Relaxed structures from a DFT study of these cases:
- a 2-atom Al cluster on β-Si3N4(10-10) with 4.5 NH2 and 4.5 NH per nm²
- a single Al adatom on β-Si3N4(10-10) with 4.5 NH2 and 4.5 NH per nm²
- a 3-atom Al cluster on β-Si3N4(10-10) with 4.5 NH2 and 4.5 NH per nm²
- a 4-atom Al cluster on β-Si3N4(10-10) with 4.5 NH2 and 4.5 NH per nm²
- a 5-atom Al cluster on β-Si3N4(10-10) with 4.5 NH2 and 4.5 NH per nm²
- a 6-atom Al cluster on β-Si3N4(10-10) with 4.5 NH2 and 4.5 NH per nm²

They can include metastable forms and reference structures, such as a clean host or a free molecule. Learned potentials proposed many of the starting structures, and made any amorphous part.

A slab (Al4H30N54Si36), relaxed in r2SCAN+rVV10 with the first 48 atoms held:
124
Lattice="11.5584 0 0 -1.5723 11.451 0 0 0 27.6" pbc="T T F"
H 10.956 0.417 2
H 8.768 2.326 2
H 6.58 4.234 2
H 4.391 6.142 2
H 2.203 8.051 2
H 0.014 9.96 2
H 4.838 0.961 3.159
H 2.649 2.87 3.159
H 0.461 4.778 3.159
H 9.831 6.686 3.159
H 7.642 8.595 3.159
H 5.454 10.504 3.159
Si 10.872 0.317 3.477
Si 8.683 2.225 3.477
Si 6.495 4.134 3.477
Si 4.306 6.042 3.477
Si 2.118 7.951 3.477
Si -0.071 9.859 3.477
N 5.232 0.477 3.956
N 9.247 0.663 3.975
N 3.044 2.386 3.956
N 7.058 2.571 3.975
N 0.855 4.294 3.956
N 4.87 4.48 3.975
N 10.225 6.203 3.956
N 2.681 6.388 3.975
N 8.037 8.111 3.956
N 0.493 8.297 3.975
N 5.848 10.02 3.956
N 9.863 10.205 3.975
N 0.355 1.511 4.179
N 9.725 3.42 4.179
N 7.536 5.328 4.179
N 5.348 7.237 4.179
N 3.159 9.145 4.179
N 0.971 11.054 4.179
Si 1.998 1.186 4.629
Si -0.19 3.095 4.629
Si 9.18 5.004 4.629
Si 6.991 6.912 4.629
Si 4.803 8.82 4.629
Si 2.614 10.729 4.629
Si 6.138 1.516 4.997
Si 3.95 3.425 4.997
Si 1.761 5.333 4.997
Si -0.427 7.242 4.997
Si 8.943 9.15 4.997
Si 6.754 11.059 4.997
N 5.063 2.501 5.94
N 2.876 4.406 5.943
N 0.686 6.319 5.943
N 10.058 8.224 5.945
N 7.874 10.141 5.927
N 7.254 0.593 5.956
N 7.088 7.001 6.349
N 2.105 1.29 6.36
N -0.087 3.197 6.363
N 9.282 5.109 6.358
N 4.914 8.931 6.359
N 2.738 10.842 6.375
Si 3.218 0.365 7.317
Si 1.051 2.287 7.314
Si 10.426 4.215 7.305
Si 8.223 6.109 7.307
Si 6.031 7.994 7.306
Si 3.845 9.883 7.321
Si 8.003 10.265 7.644
Si 7.405 0.751 7.682
Si 5.191 2.669 7.655
Si 3.004 4.57 7.667
Si 0.824 6.482 7.669
Si 10.185 8.367 7.671
N 9.055 0.416 8.09
N 6.84 2.341 8.098
N 4.642 4.229 8.14
N 2.457 6.146 8.111
N 0.264 8.057 8.148
N 9.634 9.949 8.112
N 6.931 9.097 8.242
N 4.195 1.408 8.298
N 1.988 3.334 8.291
N -0.211 5.262 8.295
N 9.138 7.165 8.296
N 0.158 1.257 8.397
N 9.522 3.184 8.389
N 7.326 5.081 8.381
N 5.134 6.968 8.364
N 2.945 8.872 8.38
N 0.753 10.805 8.403
N 4.734 11.008 8.406
H 5.528 0.184 8.706
Si 10.079 1.603 8.793
Si 7.881 3.515 8.802
Si 5.689 5.41 8.867
Si 3.513 7.295 8.881
Si 1.326 9.22 8.888
Si -0.889 11.107 8.855
H 3.814 1.597 9.218
H 1.645 3.478 9.23
H -0.607 5.455 9.204
H 8.787 7.298 9.239
H 6.835 8.989 9.269
Al 5.396 10.636 10.382
N 3.416 6.93 10.546
N -1.131 10.834 10.527
N 9.864 1.529 10.556
N 7.756 3.315 10.578
N 5.657 5.12 10.567
N 1.318 8.977 10.581
H 6.838 3.757 10.822
H 10.246 0.649 10.912
H 4.705 5.13 10.923
H 2.494 7.082 10.94
H 9.709 10.209 10.871
H 10.402 2.263 11.016
H 8.436 3.919 11.044
H 6.14 5.865 11.086
H 4.099 7.427 11.121
H 0.461 9.188 11.07
H 2.115 9.343 11.091
Al 7.923 1.426 11.249
H -0.602 11.266 11.267
Al 6.445 8.709 11.784
Al 6.189 10.994 12.857

A slab (Al4H30N54Si36), relaxed in r2SCAN+rVV10 with the first 48 atoms held:
124
Lattice="11.5584 0 0 -1.5723 11.451 0 0 0 27.6" pbc="T T F"
H 10.956 0.417 2
H 8.768 2.326 2
H 6.58 4.234 2
H 4.391 6.142 2
H 2.203 8.051 2
H 0.014 9.96 2
H 4.838 0.961 3.159
H 2.649 2.87 3.159
H 0.461 4.778 3.159
H 9.831 6.686 3.159
H 7.642 8.595 3.159
H 5.454 10.504 3.159
Si 10.872 0.317 3.477
Si 8.683 2.225 3.477
Si 6.495 4.134 3.477
Si 4.306 6.042 3.477
Si 2.118 7.951 3.477
Si -0.071 9.859 3.477
N 5.232 0.477 3.956
N 9.247 0.663 3.975
N 3.044 2.386 3.956
N 7.058 2.571 3.975
N 0.855 4.294 3.956
N 4.87 4.48 3.975
N 10.225 6.203 3.956
N 2.681 6.388 3.975
N 8.037 8.111 3.956
N 0.493 8.297 3.975
N 5.848 10.02 3.956
N 9.863 10.205 3.975
N 0.355 1.511 4.179
N 9.725 3.42 4.179
N 7.536 5.328 4.179
N 5.348 7.237 4.179
N 3.159 9.145 4.179
N 0.971 11.054 4.179
Si 1.998 1.186 4.629
Si -0.19 3.095 4.629
Si 9.18 5.004 4.629
Si 6.991 6.912 4.629
Si 4.803 8.82 4.629
Si 2.614 10.729 4.629
Si 6.138 1.516 4.997
Si 3.95 3.425 4.997
Si 1.761 5.333 4.997
Si -0.427 7.242 4.997
Si 8.943 9.15 4.997
Si 6.754 11.059 4.997
N 7.25 0.595 5.943
N 5.056 2.502 5.938
N 2.874 4.408 5.937
N 10.059 8.235 5.938
N 0.687 6.322 5.955
N 7.866 10.141 5.951
N 2.123 1.28 6.358
N -0.064 3.203 6.368
N 9.303 5.103 6.358
N 7.101 6.992 6.352
N 4.925 8.905 6.36
N 2.738 10.818 6.36
Si 3.245 0.365 7.31
Si 1.046 2.255 7.308
Si 10.387 4.165 7.312
Si 8.224 6.08 7.313
Si 6.057 7.992 7.311
Si 3.875 9.915 7.306
Si 3.028 4.55 7.648
Si 7.39 0.74 7.669
Si 5.198 2.637 7.657
Si 0.827 6.476 7.686
Si 10.169 8.369 7.663
Si 7.994 10.28 7.682
N 6.822 2.309 8.116
N 4.644 4.21 8.134
N 2.487 6.134 8.093
N 0.27 8.06 8.099
N 9.633 9.947 8.15
N 9.018 0.407 8.154
N 4.136 1.447 8.297
N 1.936 3.373 8.291
N 9.173 7.131 8.262
N 6.956 9.062 8.302
N 4.766 10.985 8.304
N 0.162 1.236 8.383
N 9.501 3.133 8.36
N 7.324 5.042 8.365
N -0.175 5.194 8.39
N 5.162 6.961 8.388
N 2.975 8.88 8.386
N 0.78 10.788 8.387
H 0.571 4.509 8.657
Si 3.528 7.304 8.802
Si 1.332 9.212 8.801
Si 10.084 1.574 8.885
Si 7.876 3.471 8.868
Si 5.704 5.377 8.859
Si -0.864 11.11 8.864
H 4.439 1.04 9.172
H 2.181 3.023 9.209
H 7.174 8.715 9.23
H 5.091 10.569 9.167
H 9.146 6.956 9.284
Al -0.59 5.673 10.39
N 7.713 3.102 10.529
N 10.066 1.337 10.579
N 5.438 5.241 10.558
N 3.354 7.16 10.579
N 1.274 8.972 10.561
N -0.889 10.819 10.56
H 6.826 2.738 10.844
H 3.932 6.333 10.839
H 5.194 4.321 10.898
H 0.342 9.292 10.874
H 9.181 1.631 10.983
H 3.837 7.934 11.036
H 1.935 9.591 11.03
H 9.738 10.792 10.959
H 1.226 0.016 11.122
H 10.795 1.84 11.075
H 6.193 5.616 11.146
H 8.093 3.768 11.202
Al 1.44 7.045 11.239
Al 8.918 6.255 11.855
Al -0.307 6.403 12.87

A slab (Al4H30N54Si36), relaxed in PBEsol with the first 48 atoms held:
124
Lattice="11.5584 0 0 -1.5723 11.451 0 0 0 27.6" pbc="T T F"
H 10.956 0.417 2
H 8.768 2.326 2
H 6.58 4.234 2
H 4.391 6.142 2
H 2.203 8.051 2
H 0.014 9.96 2
H 4.838 0.961 3.159
H 2.649 2.87 3.159
H 0.461 4.778 3.159
H 9.831 6.686 3.159
H 7.642 8.595 3.159
H 5.454 10.504 3.159
Si 10.872 0.317 3.477
Si 8.683 2.225 3.477
Si 6.495 4.134 3.477
Si 4.306 6.042 3.477
Si 2.118 7.951 3.477
Si -0.071 9.859 3.477
N 5.232 0.477 3.956
N 9.247 0.663 3.975
N 3.044 2.386 3.956
N 7.058 2.571 3.975
N 0.855 4.294 3.956
N 4.87 4.48 3.975
N 10.225 6.203 3.956
N 2.681 6.388 3.975
N 8.037 8.111 3.956
N 0.493 8.297 3.975
N 5.848 10.02 3.956
N 9.863 10.205 3.975
N 0.355 1.511 4.179
N 9.725 3.42 4.179
N 7.536 5.328 4.179
N 5.348 7.237 4.179
N 3.159 9.145 4.179
N 0.971 11.054 4.179
Si 1.998 1.186 4.629
Si -0.19 3.095 4.629
Si 9.18 5.004 4.629
Si 6.991 6.912 4.629
Si 4.803 8.82 4.629
Si 2.614 10.729 4.629
Si 6.138 1.516 4.997
Si 3.95 3.425 4.997
Si 1.761 5.333 4.997
Si -0.427 7.242 4.997
Si 8.943 9.15 4.997
Si 6.754 11.059 4.997
N 7.262 0.604 5.946
N 5.073 2.516 5.947
N 2.88 4.42 5.955
N 0.695 6.339 5.964
N 10.07 8.239 5.964
N 7.874 10.14 5.955
N 2.099 1.28 6.358
N -0.076 3.19 6.369
N 9.296 5.099 6.368
N 7.109 7.011 6.369
N 4.913 8.902 6.356
N 2.707 10.802 6.352
Si 3.248 0.386 7.3
Si 1.063 2.293 7.33
Si 10.434 4.2 7.33
Si 8.246 6.11 7.328
Si 6.057 8.02 7.33
Si 3.87 9.922 7.299
Si 7.392 0.735 7.674
Si 5.197 2.65 7.674
Si 3.02 4.557 7.687
Si 0.836 6.478 7.699
Si 10.207 8.392 7.698
Si 8.006 10.292 7.685
N 9.038 0.429 8.156
N 6.844 2.323 8.151
N 4.669 4.238 8.157
N 2.48 6.141 8.167
N 0.297 8.068 8.22
N 9.653 9.976 8.161
N 4.155 1.448 8.272
N 1.975 3.356 8.326
N -0.206 5.264 8.316
N 9.173 7.173 8.3
N 6.968 9.087 8.311
N 4.776 10.986 8.266
N 0.173 1.28 8.441
N 9.537 3.178 8.438
N 7.35 5.088 8.438
N 5.165 7.004 8.438
N 2.984 8.902 8.402
N 0.779 10.827 8.403
Si 7.891 3.501 8.845
Si 10.088 1.587 8.896
Si 5.697 5.422 8.895
Si 3.517 7.327 8.885
Si 1.368 9.278 8.856
Si -0.856 11.144 8.885
H 2.265 2.952 9.224
H 0.026 4.897 9.238
H 4.286 1.17 9.264
H 9.149 7.009 9.304
H 6.653 9.191 9.28
H 4.557 11.004 9.281
N 9.904 1.438 10.608
N 7.677 3.259 10.64
N 5.594 5.212 10.61
N 3.234 7.235 10.6
N -0.898 10.845 10.599
N 1.418 9.333 10.662
H 9.21 0.782 10.996
H 8.611 3.017 11.027
H 7.275 4.147 11.008
H 5.012 4.452 10.994
H 3.255 6.294 10.996
H 1.766 8.398 10.973
H 0.444 9.56 10.969
H 9.725 10.762 10.999
H 1.231 0.064 11.152
H 10.696 1.587 11.23
H 5.619 6.026 11.221
H 3.826 7.867 11.161
Al 6.411 1.798 11.301
Al 2.654 10.746 11.412
Al 3.915 1.778 11.703
Al 5.151 10.78 11.727

A slab (Al4H30N54Si36), relaxed in rev-vdW-DF2 with the first 48 atoms held:
124
Lattice="11.5584 0 0 -1.5723 11.451 0 0 0 27.6" pbc="T T F"
H 10.956 0.417 2
H 8.768 2.326 2
H 6.58 4.234 2
H 4.391 6.142 2
H 2.203 8.051 2
H 0.014 9.96 2
H 4.838 0.961 3.159
H 2.649 2.87 3.159
H 0.461 4.778 3.159
H 9.831 6.686 3.159
H 7.642 8.595 3.159
H 5.454 10.504 3.159
Si 10.872 0.317 3.477
Si 8.683 2.225 3.477
Si 6.495 4.134 3.477
Si 4.306 6.042 3.477
Si 2.118 7.951 3.477
Si -0.071 9.859 3.477
N 5.232 0.477 3.956
N 9.247 0.663 3.975
N 3.044 2.386 3.956
N 7.058 2.571 3.975
N 0.855 4.294 3.956
N 4.87 4.48 3.975
N 10.225 6.203 3.956
N 2.681 6.388 3.975
N 8.037 8.111 3.956
N 0.493 8.297 3.975
N 5.848 10.02 3.956
N 9.863 10.205 3.975
N 0.355 1.511 4.179
N 9.725 3.42 4.179
N 7.536 5.328 4.179
N 5.348 7.237 4.179
N 3.159 9.145 4.179
N 0.971 11.054 4.179
Si 1.998 1.186 4.629
Si -0.19 3.095 4.629
Si 9.18 5.004 4.629
Si 6.991 6.912 4.629
Si 4.803 8.82 4.629
Si 2.614 10.729 4.629
Si 6.138 1.516 4.997
Si 3.95 3.425 4.997
Si 1.761 5.333 4.997
Si -0.427 7.242 4.997
Si 8.943 9.15 4.997
Si 6.754 11.059 4.997
N 7.262 0.603 5.95
N 5.072 2.515 5.95
N 2.878 4.417 5.958
N 0.692 6.334 5.968
N 10.069 8.236 5.967
N 7.873 10.139 5.958
N 2.095 1.277 6.362
N -0.082 3.189 6.373
N 9.289 5.098 6.373
N 7.101 7.008 6.373
N 4.908 8.903 6.361
N 2.702 10.8 6.358
Si 3.244 0.385 7.311
Si 1.06 2.292 7.337
Si 10.428 4.199 7.338
Si 8.241 6.109 7.338
Si 6.053 8.02 7.337
Si 3.866 9.922 7.31
Si 7.395 0.742 7.681
Si 5.202 2.655 7.681
Si 3.024 4.56 7.692
Si 0.839 6.481 7.706
Si 10.208 8.393 7.704
Si 8.007 10.295 7.691
N 9.042 0.434 8.165
N 6.851 2.331 8.158
N 4.674 4.243 8.168
N 2.485 6.148 8.165
N 0.3 8.073 8.231
N 9.655 9.979 8.161
N 4.163 1.447 8.276
N 1.98 3.357 8.324
N -0.208 5.269 8.316
N 9.167 7.177 8.309
N 6.968 9.088 8.319
N 4.778 10.99 8.274
N 2.987 8.91 8.43
N 0.781 10.834 8.43
N 0.176 1.284 8.458
N 9.538 3.185 8.463
N 7.351 5.095 8.462
N 5.166 7.012 8.458
Si 10.091 1.592 8.916
Si 7.89 3.506 8.872
Si 5.696 5.428 8.916
Si 3.516 7.328 8.901
Si 1.368 9.281 8.882
Si -0.859 11.145 8.901
H 4.257 1.199 9.275
H 2.19 3.012 9.265
H -0.11 5.008 9.295
H 9.048 7.098 9.317
H 6.645 9.2 9.283
H 4.545 11.021 9.28
N 9.916 1.435 10.629
N 5.577 5.228 10.631
N 3.215 7.194 10.613
N -0.944 10.82 10.611
N 7.675 3.254 10.676
N 1.411 9.328 10.695
H 9.244 0.768 11.026
H 4.991 4.483 11.027
H 3.201 6.242 10.981
H 1.744 8.396 11.012
H 0.442 9.531 11.009
H 9.673 10.688 10.982
H 8.605 3.021 11.064
H 7.298 4.141 11.056
H 1.14 0.036 11.204
H 10.709 1.595 11.245
H 5.63 6.038 11.243
H 3.81 7.785 11.207
Al 6.407 1.798 11.412
Al 2.641 10.735 11.507
Al 3.887 1.783 11.745
Al 5.16 10.752 11.75

A slab (Al4H30N54Si36), relaxed in PBEsol with the first 48 atoms held:
124
Lattice="11.5584 0 0 -1.5723 11.451 0 0 0 27.6" pbc="T T F"
H 10.956 0.417 2
H 8.768 2.326 2
H 6.58 4.234 2
H 4.391 6.142 2
H 2.203 8.051 2
H 0.014 9.96 2
H 4.838 0.961 3.159
H 2.649 2.87 3.159
H 0.461 4.778 3.159
H 9.831 6.686 3.159
H 7.642 8.595 3.159
H 5.454 10.504 3.159
Si 10.872 0.317 3.477
Si 8.683 2.225 3.477
Si 6.495 4.134 3.477
Si 4.306 6.042 3.477
Si 2.118 7.951 3.477
Si -0.071 9.859 3.477
N 5.232 0.477 3.956
N 9.247 0.663 3.975
N 3.044 2.386 3.956
N 7.058 2.571 3.975
N 0.855 4.294 3.956
N 4.87 4.48 3.975
N 10.225 6.203 3.956
N 2.681 6.388 3.975
N 8.037 8.111 3.956
N 0.493 8.297 3.975
N 5.848 10.02 3.956
N 9.863 10.205 3.975
N 0.355 1.511 4.179
N 9.725 3.42 4.179
N 7.536 5.328 4.179
N 5.348 7.237 4.179
N 3.159 9.145 4.179
N 0.971 11.054 4.179
Si 1.998 1.186 4.629
Si -0.19 3.095 4.629
Si 9.18 5.004 4.629
Si 6.991 6.912 4.629
Si 4.803 8.82 4.629
Si 2.614 10.729 4.629
Si 6.138 1.516 4.997
Si 3.95 3.425 4.997
Si 1.761 5.333 4.997
Si -0.427 7.242 4.997
Si 8.943 9.15 4.997
Si 6.754 11.059 4.997
N 5.065 2.505 5.948
N 7.876 10.143 5.934
N 7.259 0.598 5.964
N 2.879 4.41 5.952
N 0.689 6.322 5.951
N 10.061 8.226 5.953
N 2.106 1.292 6.367
N -0.085 3.198 6.369
N 9.287 5.112 6.363
N 7.094 7.007 6.354
N 4.918 8.935 6.363
N 2.736 10.844 6.38
Si 3.226 0.375 7.329
Si 1.06 2.297 7.328
Si 10.438 4.226 7.319
Si 8.236 6.123 7.318
Si 6.045 8.009 7.318
Si 3.856 9.896 7.331
Si 7.418 0.767 7.699
Si 5.203 2.685 7.665
Si 3.015 4.584 7.681
Si 0.837 6.497 7.681
Si 10.198 8.381 7.682
Si 8.015 10.278 7.655
N 9.074 0.433 8.099
N 6.855 2.363 8.106
N 2.472 6.164 8.128
N 9.649 9.966 8.125
N 4.654 4.245 8.162
N 0.28 8.075 8.163
N 4.217 1.41 8.323
N 2.007 3.339 8.312
N -0.195 5.272 8.312
N 9.15 7.177 8.317
N 6.937 9.113 8.268
N 0.177 1.278 8.441
N 9.541 3.206 8.431
N 7.343 5.103 8.411
N 5.151 6.987 8.391
N 2.962 8.89 8.409
N 0.769 10.826 8.442
N 4.732 11.03 8.419
H 5.507 0.232 8.694
Si 10.089 1.617 8.831
Si 7.894 3.531 8.838
Si 5.704 5.428 8.895
Si 3.528 7.312 8.915
Si 1.341 9.234 8.919
Si -0.879 11.12 8.891
H 3.808 1.62 9.235
H -0.576 5.443 9.242
H 1.667 3.471 9.263
H 8.79 7.311 9.267
H 6.836 9.001 9.313
Al 5.418 10.617 10.347
N 9.854 1.524 10.595
N 7.734 3.34 10.613
N 5.671 5.147 10.608
N 3.429 6.941 10.587
N 1.331 8.979 10.62
N -1.133 10.81 10.564
H 6.808 3.833 10.837
H 10.207 0.615 10.946
H 4.699 5.183 10.946
H 9.657 10.214 10.887
H 2.503 7.16 10.973
H 10.402 2.246 11.082
H 8.434 3.923 11.094
H 6.141 5.933 11.111
H 4.141 7.448 11.147
H 0.458 9.235 11.087
H 2.132 9.381 11.119
Al 7.888 1.432 11.238
H -0.648 11.278 11.326
Al 6.388 8.667 11.786
Al 6.2 10.97 12.841

A slab (Al4H30N54Si36), relaxed in rev-vdW-DF2 with the first 48 atoms held:
124
Lattice="11.5584 0 0 -1.5723 11.451 0 0 0 27.6" pbc="T T F"
H 10.956 0.417 2
H 8.768 2.326 2
H 6.58 4.234 2
H 4.391 6.142 2
H 2.203 8.051 2
H 0.014 9.96 2
H 4.838 0.961 3.159
H 2.649 2.87 3.159
H 0.461 4.778 3.159
H 9.831 6.686 3.159
H 7.642 8.595 3.159
H 5.454 10.504 3.159
Si 10.872 0.317 3.477
Si 8.683 2.225 3.477
Si 6.495 4.134 3.477
Si 4.306 6.042 3.477
Si 2.118 7.951 3.477
Si -0.071 9.859 3.477
N 5.232 0.477 3.956
N 9.247 0.663 3.975
N 3.044 2.386 3.956
N 7.058 2.571 3.975
N 0.855 4.294 3.956
N 4.87 4.48 3.975
N 10.225 6.203 3.956
N 2.681 6.388 3.975
N 8.037 8.111 3.956
N 0.493 8.297 3.975
N 5.848 10.02 3.956
N 9.863 10.205 3.975
N 0.355 1.511 4.179
N 9.725 3.42 4.179
N 7.536 5.328 4.179
N 5.348 7.237 4.179
N 3.159 9.145 4.179
N 0.971 11.054 4.179
Si 1.998 1.186 4.629
Si -0.19 3.095 4.629
Si 9.18 5.004 4.629
Si 6.991 6.912 4.629
Si 4.803 8.82 4.629
Si 2.614 10.729 4.629
Si 6.138 1.516 4.997
Si 3.95 3.425 4.997
Si 1.761 5.333 4.997
Si -0.427 7.242 4.997
Si 8.943 9.15 4.997
Si 6.754 11.059 4.997
N 7.876 10.144 5.938
N 7.257 0.596 5.967
N 5.065 2.504 5.952
N 2.878 4.408 5.954
N 0.689 6.322 5.955
N 10.059 8.225 5.956
N 2.104 1.289 6.37
N -0.087 3.197 6.372
N 9.283 5.108 6.368
N 7.088 7.002 6.359
N 4.913 8.93 6.369
N 2.734 10.841 6.385
Si 3.224 0.374 7.338
Si 1.058 2.295 7.335
Si 10.434 4.222 7.326
Si 8.23 6.118 7.327
Si 6.04 8.004 7.327
Si 3.854 9.894 7.342
Si 7.416 0.763 7.703
Si 5.203 2.683 7.675
Si 3.014 4.583 7.686
Si 0.835 6.496 7.688
Si 10.196 8.381 7.69
Si 8.014 10.28 7.662
N 9.069 0.433 8.12
N 6.855 2.357 8.126
N 2.474 6.166 8.13
N 9.649 9.967 8.134
N 4.656 4.246 8.165
N 0.28 8.075 8.17
N 4.206 1.417 8.328
N 2 3.343 8.319
N -0.2 5.272 8.321
N 9.148 7.175 8.323
N 6.94 9.109 8.27
N 9.54 3.205 8.444
N 7.343 5.103 8.434
N 5.152 6.99 8.416
N 2.961 8.892 8.429
N 4.741 11.022 8.435
N 0.176 1.277 8.452
N 0.77 10.826 8.456
H 5.526 0.202 8.739
Si 10.09 1.618 8.849
Si 7.894 3.529 8.856
Si 5.7 5.425 8.915
Si 3.524 7.31 8.932
Si 1.337 9.234 8.938
Si -0.879 11.121 8.905
H 3.818 1.608 9.254
H 1.665 3.473 9.273
H -0.581 5.444 9.251
H 8.806 7.295 9.281
H 6.839 9.006 9.308
Al 5.392 10.607 10.43
N 9.863 1.527 10.62
N 7.755 3.326 10.638
N 5.651 5.122 10.624
N 3.409 6.926 10.604
N 1.312 8.97 10.64
N -1.141 10.821 10.581
H 6.829 3.783 10.879
H 9.679 10.196 10.911
H 10.247 0.635 10.971
H 4.685 5.129 10.968
H 2.472 7.092 10.983
H 10.401 2.267 11.093
H 8.449 3.923 11.112
H 0.435 9.183 11.114
H 6.128 5.878 11.155
H 4.087 7.435 11.191
H 2.1 9.369 11.161
Al 7.896 1.419 11.314
H -0.627 11.263 11.339
Al 6.469 8.661 11.827
Al 6.235 10.966 12.94

A slab (Al5H30N54Si36, net moment 1 μB), relaxed in r2SCAN+rVV10 with the first 48 atoms held:
125
Lattice="11.5584 0 0 -1.5723 11.451 0 0 0 27.6" pbc="T T F"
H 10.956 0.417 2
H 8.768 2.326 2
H 6.58 4.234 2
H 4.391 6.142 2
H 2.203 8.051 2
H 0.014 9.96 2
H 4.838 0.961 3.159
H 2.649 2.87 3.159
H 0.461 4.778 3.159
H 9.831 6.686 3.159
H 7.642 8.595 3.159
H 5.454 10.504 3.159
Si 10.872 0.317 3.477
Si 8.683 2.225 3.477
Si 6.495 4.134 3.477
Si 4.306 6.042 3.477
Si 2.118 7.951 3.477
Si -0.071 9.859 3.477
N 5.232 0.477 3.956
N 9.247 0.663 3.975
N 3.044 2.386 3.956
N 7.058 2.571 3.975
N 0.855 4.294 3.956
N 4.87 4.48 3.975
N 10.225 6.203 3.956
N 2.681 6.388 3.975
N 8.037 8.111 3.956
N 0.493 8.297 3.975
N 5.848 10.02 3.956
N 9.863 10.205 3.975
N 0.355 1.511 4.179
N 9.725 3.42 4.179
N 7.536 5.328 4.179
N 5.348 7.237 4.179
N 3.159 9.145 4.179
N 0.971 11.054 4.179
Si 1.998 1.186 4.629
Si -0.19 3.095 4.629
Si 9.18 5.004 4.629
Si 6.991 6.912 4.629
Si 4.803 8.82 4.629
Si 2.614 10.729 4.629
Si 6.138 1.516 4.997
Si 3.95 3.425 4.997
Si 1.761 5.333 4.997
Si -0.427 7.242 4.997
Si 8.943 9.15 4.997
Si 6.754 11.059 4.997
N 7.251 0.593 5.943
N 5.067 2.507 5.944
N 2.884 4.422 5.949
N 10.059 8.236 5.95
N 7.868 10.143 5.946
N 0.691 6.328 5.952
N 2.098 1.263 6.351
N -0.086 3.174 6.356
N 9.303 5.091 6.358
N 7.117 7.003 6.36
N 4.93 8.923 6.358
N 2.726 10.819 6.354
Si 3.234 0.364 7.309
Si 1.044 2.26 7.311
Si 10.426 4.174 7.318
Si 8.256 6.098 7.309
Si 6.075 8.03 7.301
Si 3.866 9.927 7.306
Si 7.392 0.741 7.663
Si 5.19 2.627 7.668
Si 2.995 4.533 7.677
Si 0.807 6.46 7.679
Si 10.19 8.386 7.677
Si 8.012 10.3 7.672
N 9.027 0.428 8.135
N 6.835 2.316 8.126
N 4.653 4.221 8.149
N 9.643 9.966 8.143
N 2.46 6.13 8.15
N 0.269 8.044 8.157
N 4.149 1.433 8.273
N 1.958 3.335 8.272
N -0.229 5.253 8.301
N 9.15 7.17 8.305
N 6.979 9.081 8.294
N 4.783 10.985 8.276
N 0.159 1.245 8.397
N 9.527 3.161 8.408
N 7.354 5.061 8.386
N 5.165 6.985 8.37
N 2.974 8.889 8.387
N 0.779 10.788 8.388
Si 7.888 3.469 8.847
Si 5.716 5.407 8.77
Si 3.524 7.313 8.781
Si 10.091 1.578 8.877
Si 1.33 9.219 8.859
Si -0.85 11.122 8.883
H -0.016 4.92 9.237
H 9.453 6.766 9.181
H 7.237 8.717 9.199
H 3.983 1.414 9.278
H 1.987 3.155 9.276
H 4.689 10.897 9.277
N 7.621 3.282 10.54
N 10.032 1.295 10.571
N 5.566 5.338 10.566
N 3.459 7.11 10.573
N 1.325 8.94 10.57
N -0.887 10.826 10.575
H 7.056 2.526 10.902
H 6.1 4.505 10.862
H 2.529 7.481 10.852
H 9.13 1.356 11.019
H 6.098 6.112 10.966
H 4.113 7.768 11.001
H 0.388 9.012 10.956
H 9.759 11.019 10.974
H 10.717 1.804 11.123
H 1.887 9.615 11.082
H -0.211 11.382 11.093
H 8.283 3.607 11.231
Al 3.767 5.347 11.456
Al 3.597 2.423 11.852
Al 1.553 3.939 11.909
Al 4.785 3.909 13.696
Al 2.705 5.321 13.839
